| Crystal | Space group | Case | Theory | Result |
|---|---|---|---|---|
| Bi6 S4 Se2 Te3 | Cm | - | MACE-MPA-0+D3(BJ) (machine-learned potential) | B0 34 GPa |
| PdNb2S6 | C2/m | sheet, 1 layer | optB88-vdW | work function 5.90 eV |
| Heusler LiNi2Ge | - | neutral Ni antisite on the Ge site, 32-atom cell | HSE06 | electronic DOS in a window of about ±0.4 eV centered on the Fermi energy 0.456 states/eV per atom |
| Cu1 Ni4 Pt5 | P4/mmm | - | PBEsol | S-wave velocity of the polycrystalline material 2.441 km/s; Debye temperature ΘD from the average sound velocity 346.8 K |